Computed values

* ordered Sn0.1Ge0.8Si0.1 (space group P1, triclinic), spin polarisation off: r2SCAN meta-GGA density ρ 5.12 g/cm3, cohesive energy of the solid 3.87 eV/atom